exchange reaction GaF$_3$(g) + SiCl(CH$_3$)$_3$(g) → GaClF$_2$(g) + SiF(CH$_3$)$_3$(g) by transition-state theory with Eckart tunneling on r²SCAN-D4//ωB97X-D3(BJ) (remark: not checked against measurements; overstated, as the saddle lies below the reactants) => log10 of the high-pressure-limit rate constant (cm³ molecule⁻¹ s⁻¹) at 100 °C -10.0, log10 of the high-pressure-limit rate constant (cm³ molecule⁻¹ s⁻¹) at 200 °C -10.8, log10 of the high-pressure-limit rate constant (cm³ molecule⁻¹ s⁻¹) at 300 °C -11.5, log10 of the high-pressure-limit rate constant (cm³ molecule⁻¹ s⁻¹) at 400 °C -11.9
bare Si(100), with buckled dimers (p(2×2)), band of the Si-Cl stretch of Cl bonded to Si (2 modes per cell) at the reacting site after the step HfCl3* → HfCl2* + Cl* (earlier: HfCl4 dissociates at its bond to Cl), 1.2 nm² cell by rev-vdW-DF2 (remark: the product may have lower forms) => bond length averaged over the stretching bonds 2.101 Å